Simulation summary

Task: estimate the r2SCAN meta-GGA result for Co at the Σ13 (320)[001] STGB in fcc Cu (one solute atom per 0.69 nm²) (remark: only its sign was checked against measurements).
Answer: ΔW_sep per solute atom (Rice-Wang), as-cleaved solute site, negative for embrittlement 0.24 eV and change in ideal work of separation per area, solute remaining where cleavage leaves it 0.06 J/m2

Q: What does DD-r²SCAN give for Na substituting for Mg adjacent to an O vacancy in B1 MgO (in its lowest form at each charge) (remark: the supercell may bias an open shell's anisotropy; not checked against measurements)?
A: The P_min (q = 0), lowest principal value of the elastic dipole tensor Pij (P > 0 for expansion) is 4.0 eV, the second-largest principal component of the elastic dipole tensor for charge state 0 (positive if the defect expands the lattice) is 7.8 eV and the maximum eigenvalue of the elastic dipole tensor Pij for q = 0 (positive = expansive) is 7.8 eV.

Task: estimate the r²SCAN ΔSCF result for Ta substituting for Ga in alpha-GaN (charge +2, atom: Ga with 4 N at 1.92 to 2.03 Å, 3.3 Å from the defect) (remark: such values missed their lab check, which had only other elements).
Answer: Ga 2p core-level shift (CLS) referenced to the ideal bulk crystal 0.94 eV, initial-state component of the gallium 2p XPS chemical shift, referenced to the defect-free host 0.97 eV and ΔEB(Ga 2p) due to final-state effects (vs. the pristine host) -0.03 eV

Q: What does transition-state theory on r²SCAN+rVV10 (no better than guessing on published processes) give for the initial uptake of MoO2Cl2 after the inhibitor butylphosphonic acid (100 Pa; a layer with a one-molecule gap in each cell wherever it stays) on bare Mo(110) versus amorphous Ta2O5 with 4.7 OH per nm² (precursor at 10 Pa) (remark: this method missed its lab check on sticking probabilities; first steps on ideal surfaces, not a film's selectivity; one patch of a glass that a learned potential made; the slab has a lower form; this approach missed its lab check on selectivity)?
A: The base-10 logarithm of the uptake rate on Mo(110) relative to Ta2O5 at 250 °C is 3.5.

Task: estimate the r2SCAN meta-GGA result for an O atom (neighbours Zn at 1.94 Å (which has 4 O), In at 2.16 Å (7 O), In at 2.20 Å (6 O), In at 2.20 Å (7 O); 3.12 Å from the defect) at an O vacancy holding one H (charge +1; as H on metal; the missing O was bonded to 2 In, 1 Ga and 1 Zn; nearest metals Zn at 1.8 Å, In at 2.0 Å, In at 2.1 Å, Ga at 2.8 Å and Ga at 3.5 Å) in amorphous In-Ga-Zn oxide (In:Ga:Zn = 3:1:2) (remark: not checked against measurements; a learned potential made the glass; without the cell's charged background, about 0.2 eV higher per unit of positive charge; with the core hole its sign may differ).
Answer: initial-state chemical shift of the O 1s binding energy from its mean in the defect-free film -0.32 eV and change in the atom's initial-state O 1s binding energy on introducing the defect -0.38 eV

Q: What does ωB97M-V//ωB97X-D3(BJ) give for the gas-phase formation of WO2(HCOO)Cl and HCl from WO2Cl2 and HCOOH by protonolysis (remark: this method missed its lab check on activation energies; a lower saddle may exist)?
A: The ΔH‡(298 K) relative to separated reactants on the singlet surface is 25.6 kJ mol⁻¹.

Task: estimate the transition-state theory on rev-vdW-DF2//r²SCAN+rVV10 result for MoO2Br2 adsorbed on a-HfO2 slab with 6.7 surface OH per nm² (1.19 nm² cell, gas at 10 Pa) (remark: not checked against measurements; one patch of a glass that a learned potential made).
Answer: log10 of the equilibrium fractional coverage by the intact molecule at 250 °C, ignoring reactions -0.5

Task: estimate the r²SCAN+rVV10 result for a W atom (bonded to 6 F, and to N of the surface) of intact adsorbed WF6 on bare AlN(10-10) (coverage 1.08 per nm²) (remark: partly dissociated, with a bond stretched by over 18%; at best metastable, as a reacted form is lower).
Answer: length of the shortest tungsten–fluorine bond 1.82 Å, length of the longest tungsten–fluorine bond 2.20 Å, length of the W-N bond to the substrate 1.86 Å and Δz above the uppermost heavy atom of the adsorbate-free surface 2.0 Å

Task: estimate the r2SCAN meta-GGA result for a Ga atom (bonded to 4 O at 1.83 to 1.89 Å) (the higher in coupling of 2 such) in amorphous InGaZnO4 quenched at 270 K/ps (defect-free, quenched sample 4) (remark: such values missed their lab check; a learned potential made the glass).
Answer: ⁷¹Ga NMR quadrupolar coupling parameter C_Q 13.8 MHz and asymmetry parameter of the nuclear quadrupole interaction 0.26

Task: estimate the r²SCAN + T-matrix and Boltzmann transport result for Ru substituting for B in cubic BP (charge +1, no free-carrier scattering, 1e20 defects/cm³) (remark: this method missed its lab check on dopants that give free carriers).
Answer: phonon thermal conductivity kph at 300 K for a Casimir length of 20 nm 26.8 W m⁻¹ K⁻¹, phonon thermal conductivity kph at 300 K for a Casimir length of 100 nm 58.4 W m⁻¹ K⁻¹ and phonon thermal conductivity kph at 300 K for a Casimir length of 1000 nm 92.4 W m⁻¹ K⁻¹

Q: What does ωB97X-D3(BJ) give for gaseous Si(NSi2H6)⁺ (singlet, cation of: (disilylamido)silicon)?
A: The central Si partial charge (Hirshfeld) is 0.71 e and the Hirshfeld charge on the disilylamido ligand is 0.29 e.

Task: estimate the r²SCAN+rVV10 result for the reaction HfCp(NMe2)3 → C11H22HfN3* + H* (by C-H scission; HfCp(NMe2)3 = (cyclopentadienyl)tris(dimethylamido)hafnium) at a full inhibitor layer of butanal (bound by butanal → C4H7O* + ½ H2; 4.0 per nm²), less one molecule per cell, on clean W(110) (1.48 nm² cell) (remark: not checked against measurements).
Answer: energy of the transition state with respect to the separated reactants -0.51 eV, ΔE‡ (from the adsorbed state) 0.54 eV and shift of the transition-state energy by the inhibitor, inhibited less uninhibited surface, each at its best site 2.70 eV

Task: estimate the rev-vdW-DF2 result for CHCHCHCC adsorbed on Si-terminated PtSi(011) (axes b < a < c) (remark: the surface itself rearranges).
Answer: shortest C–Si bond length between adsorbate and surface 1.82 Å, shortest C–Pt bond length between adsorbate and surface 2.10 Å, longest intra-adsorbate C-C bond length 1.44 Å and length of the longest C-H bond within the adsorbed species 1.10 Å

Task: estimate the HISS result for hydrogen interstitial near the heterointerface of an amorphous HfO2 film on amorphous InGaZnO4 (1.0 Å into the amorphous InGaZnO4 from interface 2, bonded to 1 O at charge +1, bonded to 1 Hf + 2 Zn at charge -1) (remark: one site in one model; shallow levels aren't counted).
Answer: stable charge state across the a-InGaZnO4 band gap 1 e

Q: What does RPBE ΔSCF on r²SCAN+rVV10 geometries give for a surface Ti atom (bonded to 5 N, and to O of the adsorbate; 0.5 Å above the adsorbate-free surface's top heavy atom) beside reacted N2O (split into N2 (on Ti) and O (on Ti)) on clean (100) surface of TiN (coverage 0.86 per nm²) (remark: its lab check passed, but had no case like this; its calibration, in a metal, may not carry over; other products may be lower)?
A: The Ti 2p3/2 binding energy (referenced to the Fermi level, calibrated to one measured line) is 455.03 eV.

Task: estimate the scalar-relativistic r²SCAN result for a single gas-phase pair of neutral C and Ar atoms (lowest electronic state found, spin-unrestricted).
Answer: mean-square total spin ⟨S²⟩ at a distance of 0.8 Å 2.01, mean-square total spin ⟨S²⟩ at a distance of 0.9 Å 2.01, mean-square total spin ⟨S²⟩ at a distance of 1 Å 2.01, mean-square total spin ⟨S²⟩ at a distance of 1.1 Å 2.01, mean-square total spin ⟨S²⟩ at a distance of 1.2 Å 2.01 and mean-square total spin ⟨S²⟩ at a distance of 1.3 Å 2.02

Task: estimate the collision-limit rate theory on ωB97M-V//ωB97X-D3(BJ) result for gas-phase ligand exchange between TaBr5 and Al(CH3)2Cl to form TaBr4Cl and Al(CH3)2Br (remark: not checked against measurements; no saddle was found, and the real rate may be far lower).
Answer: log10 of an upper limit on the rate constant (cm³ molecule⁻¹ s⁻¹) at 100 °C in the high-pressure limit -9.7, log10 of an upper limit on the rate constant (cm³ molecule⁻¹ s⁻¹) at 200 °C in the high-pressure limit -9.6, log10 of an upper limit on the rate constant (cm³ molecule⁻¹ s⁻¹) at 300 °C in the high-pressure limit -9.6 and log10 of an upper limit on the rate constant (cm³ molecule⁻¹ s⁻¹) at 400 °C in the high-pressure limit -9.6

Task: estimate the PBEsol on HSE06 geometries result for a P vacancy in zinc-blende GaP (charge 0, spin 1/2, about Cs symmetry, nucleus: Ga with 4 P at 2.36 to 2.37 Å, 3.92 Å from the atom with the most spin, mean of 2 alike) (remark: this charge is never the stable one; the isotropic part lacks core polarization).
Answer: isotropic hf interaction constant a of ⁶⁹Ga 63.6 MHz and ⁶⁹Ga anisotropic hyperfine parameter b (A∥ = a + 2b) 3.39 MHz

Task: estimate the PBE0-D3(BJ)//ωB97X-D3(BJ) result for BiS → Bi + S (gas phase) (remark: not checked against measurements).
Answer: bond dissociation energy D_0 3.37 eV

Task: estimate the harmonic transition-state theory on optB88-vdW//rev-vdW-DF2 result for the surface reaction CHCCHC(C)CHC_ads → CCHC(C)CHC_ads + CH_ads over Ru(10-11) (remark: the same calculation in rev-vdW-DF2 missed its lab check on barriers).
Answer: log₁₀ of the forward rate constant kf (s⁻¹) at 200 °C 6.2, log₁₀ of the forward rate constant kf (s⁻¹) at 300 °C 7.3, log₁₀ of the forward rate constant kf (s⁻¹) at 400 °C 8.2 and log10 kb (s⁻¹ per site, unit coverages) at 300 °C -1.5

Q: What does TASK on r²SCAN geometries give for the shifted antiphase boundary (APB) on the (110) plane of cadmium telluride (CdTe) (F-43m, #216) (after sliding sideways from the ideal structure, repeated every 30 Å) (remark: not checked against measurements)?
A: The computed band gap of the unfaulted crystal is 1.985 eV.

Q: What does HSE06 hybrid DFT give for barium aluminum silicide (BaAl2Si2) (I4/mmm, #139) (r2SCAN structure)?
A: The mean Fermi velocity vF is 6.99 ×10⁵ m/s.

Q: What does r²SCAN ΔSCF on r²SCAN+rVV10 geometries give for an O atom (in C7H11HfO2; bonded to C and Hf; accepting an H bond from O) of the adsorbed product of the step O-Hf(MeCp)2(OMe)* + H2O → O-Hf(MeCp)(OH)(OMe)* + MeCpH (earlier: Hf(MeCp)2Me(OMe) binds at O-H and loses Me as CH4) on α-cristobalite SiO2(101) with 4.9 single silanols per nm² (coverage 0.61 per nm²) (remark: its lab check passed, but had no case like this; the product may have lower forms)?
A: The EB(O 1s) (adsorbate-free surface E_vac = 0, calibrated to one experimental line) is 537.28 eV, the EB(O 1s) − EB(substrate O 1s) is -0.69 eV, the O 1s BE shift from the substrate line (initial-state part only) is -0.12 eV and the O 1s XPS shift due to final-state effects, measured from the substrate's own peak is -0.57 eV.

Task: estimate the PBEsol on r²SCAN geometries result for Cl substituting for Se at the (111) coherent twin boundary in zinc selenide (ZnSe) (F-43m, #216) (a rotation twin, charge +1) (remark: not checked against measurements).
Answer: dopant segregation energy at the site closest to the fault plane, taken from the side of the polar fault with the lower dopant energy, negative values meaning segregation is favored -0.015 eV